Calculated properties

| formula | case | theory | remark | result |
|---|---|---|---|---|
| 4-layer WS2 with AbA BcB CbC BaB stacking | stacking sequence read from the bottom up, capital letters denote anions | DFT (LDA) | not checked against measurements | ⟨φ⟩_2 − ⟨φ⟩_1 (layer averages of the electrostatic potential at the atoms, numbered from the lowest layer) -66.7 mV; ⟨φ⟩_3 − ⟨φ⟩_2 (layer averages of the electrostatic potential at the atoms, numbered from the lowest layer) -0.9 mV; ⟨φ⟩_4 − ⟨φ⟩_3 (layer averages of the electrostatic potential at the atoms, numbered from the lowest layer) -90.2 mV |
| 8-layer MoS2 with AbA BcB CaC AbA BcB CaC AbA BcB stacking | stacking sequence read from the bottom up, capital letters denote anions | rev-vdW-DF2 | not checked against measurements | ⟨φ⟩_2 − ⟨φ⟩_1 (layer averages of the electrostatic potential at the atoms, numbered from the lowest layer) -53.2 mV; ⟨φ⟩_3 − ⟨φ⟩_2 (layer averages of the electrostatic potential at the atoms, numbered from the lowest layer) -63.3 mV; ⟨φ⟩_4 − ⟨φ⟩_3 (layer averages of the electrostatic potential at the atoms, numbered from the lowest layer) -63.2 mV; ⟨φ⟩_5 − ⟨φ⟩_4 (layer averages of the electrostatic potential at the atoms, numbered from the lowest layer) -63.4 mV; ⟨φ⟩_6 − ⟨φ⟩_5 (layer averages of the electrostatic potential at the atoms, numbered from the lowest layer) -63.3 mV; ⟨φ⟩_7 − ⟨φ⟩_6 (layer averages of the electrostatic potential at the atoms, numbered from the lowest layer) -63.4 mV |
| 4-layer stack of BN in Ab Bc Ab Bc stacking | stacking sequence read from the bottom up, capital letters denote anions | r²SCAN+rVV10 | not checked against measurements | ⟨φ⟩_2 − ⟨φ⟩_1 (layer averages of the electrostatic potential at the atoms, numbered from the lowest layer) 138.4 mV; interlayer electron transfer from layer 1 up to layer 2 -3.28 ×10¹² cm⁻²; ⟨φ⟩_3 − ⟨φ⟩_2 (layer averages of the electrostatic potential at the atoms, numbered from the lowest layer) -115.7 mV; interlayer electron transfer from layer 2 up to layer 3 3.25 ×10¹² cm⁻²; ⟨φ⟩_4 − ⟨φ⟩_3 (layer averages of the electrostatic potential at the atoms, numbered from the lowest layer) 90.4 mV; interlayer electron transfer from layer 3 up to layer 4 -2.98 ×10¹² cm⁻² |
| a 4-layer stack of WSe2 in AbA CaC AbA BcB stacking | sites lettered from the bottom, anions in capitals | DFT (LDA) | not checked against measurements | ⟨φ⟩_2 − ⟨φ⟩_1 (layer averages of the electrostatic potential at the atoms, numbered from the lowest layer) 76.0 mV; ⟨φ⟩_3 − ⟨φ⟩_2 (layer averages of the electrostatic potential at the atoms, numbered from the lowest layer) -63.6 mV; ⟨φ⟩_4 − ⟨φ⟩_3 (layer averages of the electrostatic potential at the atoms, numbered from the lowest layer) -77.8 mV |